Calculated properties

DFT (r2SCAN) run on KNaRb2H4 in #65 (remark: doubtful) finished: orientationally averaged effective hole mass (harmonic average) = 1.143 mₑ
DFT (PBEsol) run on ScCaGe2 in #38 finished: VRH Poisson's ratio = 0.224, vL (polycrystal) = 5.412 km/s, isotropic aggregate VS = 3.229 km/s, Debye temperature (elastic) = 385.7 K
DFT (PBEsol) run on Na2LaBiS4 in P2/m, +1.5% uniaxial strain along [100], other dimensions held finished: min. optical phonon freq. at Γ (imag. as negative) = 53.33 cm^-1, orientationally averaged electronic relative permittivity εr,∞ = 6.612, long-wavelength refractive index n∞ averaged over polarisation directions = 2.571
SevenNet-l3i5 (machine-learned potential) run on BiCuO2 in #12 finished: E_f = -0.88 eV atom⁻¹
DFT (LDA) run on Cu2P in Fm-3m finished: C44 = 63.55 GPa, VRH Poisson's ratio = 0.344, vL (polycrystal) = 5.710 km/s, isotropic aggregate VS = 2.782 km/s, Debye temperature (elastic) = 396.8 K
SevenNet-0 (machine-learned potential) run on Hg5Se4Te in #160, under uniaxial strain of +2.4% in the [0001] direction finished: min. optical phonon freq. at Γ (imag. as negative) = 14.31 cm^-1
r2SCAN+SOC run on Pt5Rh in #12 finished: E_f = 0.00 eV atom⁻¹
SevenNet-0 (machine-learned potential) run on Sc3Zn2In in P4/mmm finished: C44 = 19.92 GPa, VRH Poisson's ratio = 0.404, vL (polycrystal) = 4.141 km/s, isotropic aggregate VS = 1.662 km/s, Debye temperature (elastic) = 205.8 K